Computed values

With HSE06 with spin-orbit coupling, we obtain for monoclinic ordered MgGeAs$_{1.5}$P$_{0.5}$ (No. 5) an E$_g$,dir − E$_g$ (HSE06+SOC) of 0.00 eV and an E$_g$(HSE06) − E$_g$(HSE06+SOC) of 0.04 eV. With HSE06 with spin-orbit coupling, we obtain for tetragonal AgInSe$_4$Si (No. 82) an E$_g$,dir − E$_g$ (HSE06+SOC) of 0.00 eV and an E$_g$(HSE06) − E$_g$(HSE06+SOC) of 0.02 eV. Calculations on orthorhombic Al$_2$Ba$_3$N$_4$ (No. 52) with HSE06 with spin-orbit coupling yield an E$_g$,dir − E$_g$ (HSE06+SOC) of 0.09 eV and an E$_g$(HSE06) − E$_g$(HSE06+SOC) of 0.00 eV. With HSE06 with spin-orbit coupling, we obtain for InAsO3 (Pnma) an E$_g$,dir − E$_g$ (HSE06+SOC) of 0.14 eV and an E$_g$(HSE06) − E$_g$(HSE06+SOC) of 0.01 eV. With HSE06 with spin-orbit coupling, we obtain for LaGeS3 (P21/c) an E$_g$,dir − E$_g$ (HSE06+SOC) of 0.25 eV and an E$_g$(HSE06) − E$_g$(HSE06+SOC) of 0.00 eV. With HSE06 with spin-orbit coupling, we obtain for Zn4TeSe3 (R3m) an E$_g$,dir − E$_g$ (HSE06+SOC) of 0.00 eV and an E$_g$(HSE06) − E$_g$(HSE06+SOC) of 0.30 eV. Calculations on orthorhombic AgNbRb$_2$Se$_4$ (No. 70) with HSE06 with spin-orbit coupling yield an E$_g$,dir − E$_g$ (HSE06+SOC) of 0.04 eV and an E$_g$(HSE06) − E$_g$(HSE06+SOC) of 0.02 eV. Calculations on tetragonal LiSeTl (No. 129) with HSE06 with spin-orbit coupling yield an E$_g$,dir − E$_g$ (HSE06+SOC) of 0.00 eV and an E$_g$(HSE06) − E$_g$(HSE06+SOC) of 0.12 eV.